* pristine anatase TiO2(101), surface Ti atom (bonded to 5 O, and to N of the adsorbate; 0.7 Å below the adsorbate-free surface's top heavy atom) beside the adsorbed product of the step Hf(NMe2)3* → Hf(NMe2)2* + NMe2* (earlier: Hf(NMe2)4 dissociates at its bond to NMe2), adsorbed at a surface density of 0.86 × 10¹⁴ per cm²: HSE06 ΔSCF on r2SCAN+rVV10 geometries (remark: its lab check passed, but had no case like this; the product may have lower forms; less sure, as electrons probably drifted into a level that the hole pulls down; less sure for a transition metal in a compound) EB(Ti 2p3/2) − EB(substrate Ti 2p3/2) -0.58 eV
* clean Pd(111) surface, Ti atom (in C6H18N3Ti; bonded to 3 N, and to 3 Pd of the surface) of the adsorbed product of the step Ti(NMe2)4 → Ti(NMe2)3* + NMe2*, adsorbed at a surface density of 0.95 × 10¹⁴ per cm²: RPBE ΔSCF on r2SCAN+rVV10 geometries (remark: not checked against measurements; the product may have lower forms; less sure for a transition metal in a compound) core-level Ti 2p3/2 binding-energy shift (relative to Ti bonded to 4 N in gaseous Ti(NMe2)4, after adding the adsorbate-free surface's work function) -0.36 eV
* bare TiN (100) substrate, surface Ti atom (bonded to 5 N, and to F of the adsorbate; 0.2 Å above the adsorbate-free surface's top heavy atom) beside the adsorbed product of the step WF6 → WF5* + F*, adsorbed at a surface density of 0.86 × 10¹⁴ per cm²: r2SCAN ΔSCF on r2SCAN+rVV10 geometries (remark: its lab check passed, but had no case like this; the program warned about the relaxation's electronic state; the product may have lower forms) EB(Ti 2p3/2) − EB(substrate Ti 2p3/2) 0.47 eV, Ti 2p3/2 core-level shift excluding final-state screening, relative to the same line of the substrate 0.82 eV, final-state contribution to the Ti 2p3/2 core-level shift relative to the substrate peak -0.35 eV
* dimerized Ge(100) (2×1) fully covered by OH/H pairs, one per dimer, with the OH groups in line along one side of the row, Ti atom (in C6H18N3Ti; bonded to 3 N, and to O of the surface) of the adsorbed product of the step O-H* + Ti(NMe2)4 → O-Ti(NMe2)3* + HNMe2, adsorbed at a surface density of 0.78 × 10¹⁴ per cm²: PBEsol ΔSCF on r2SCAN+rVV10 geometries (remark: not checked against measurements; the product may have lower forms; less sure, as electrons probably drifted into a level that the hole pulls down; less sure for a transition metal in a compound) core-level Ti 2p3/2 binding-energy shift (relative to Ti bonded to 4 N in gaseous Ti(NMe2)4) -0.25 eV
* OH-terminated m-HfO2(-111) (terminal OH: 2.3 nm⁻², bridging OH: 2.3 nm⁻²), Ti atom (bonded to 4 I, and to O of the surface) of intact adsorbed TiI4, adsorbed at a surface density of 0.76 × 10¹⁴ per cm²: HSE06 ΔSCF on r2SCAN+rVV10 geometries (remark: not checked against measurements; a bond of the surface opens; less sure, as electrons probably drifted into a level that the hole pulls down; less sure for a transition metal in a compound) core-level Ti 2p3/2 binding-energy shift (relative to Ti bonded to 4 I in gaseous titanium tetraiodide) -0.83 eV
* α-cristobalite SiO2(101) with 4.9 single silanols per nm², Ti atom (in C9H17N2O3Ti; bonded to 2 N and C, and to O of the surface) of the adsorbed product of the step O-Ti(C5H5)(NMe2)2* + O3 → O-Ti(NMe2)2(C5H5O3)* (earlier: TiCp(NMe2)3 binds at O-H and loses NMe2 as HNMe2), coverage 0.61 per nm²: PBEsol ΔSCF on r2SCAN+rVV10 geometries (remark: not checked against measurements; the product may have lower forms; less sure for a transition metal in a compound) core-level Ti 2p3/2 binding-energy shift (relative to Ti bonded to 3 N and 5 C in gaseous TiCp(NMe2)3) 1.21 eV
* wurtzite ZnO(10-10) face after fluorination to 11.9 F atoms per nm², Ti atom (in Cl3Ti; bonded to 3 Cl, and to O and F of the surface) of reacted TiCl4 (split into Cl3Ti (on F, O and Zn) and Cl (on Zn)), adsorbed at a surface density of 0.75 × 10¹⁴ per cm²: HSE06 ΔSCF on r2SCAN+rVV10 geometries (remark: not checked against measurements; the surface is metastable, as it has a lower form; other products may be lower; less sure, as electrons probably drifted into a level that the hole pulls down; less sure for a transition metal in a compound) Ti 2p3/2 binding energy shift relative to Ti bonded to 4 Cl in gas-phase TiCl4 0.30 eV
* clean C54-TiSi2(001) slab, surface Ti atom (bonded to 8 Si, and to 2 C of the adsorbate; level with the adsorbate-free surface's top heavy atom) beside intact adsorbed C2H2, adsorbed at a surface density of 0.64 × 10¹⁴ per cm²: RPBE ΔSCF on r2SCAN+rVV10 geometries (remark: its lab check passed, but had no case like this; the thin slab distorts; the surface is metastable, as it has a lower form) EB(Ti 2p3/2) − EB(substrate Ti 2p3/2) 0.31 eV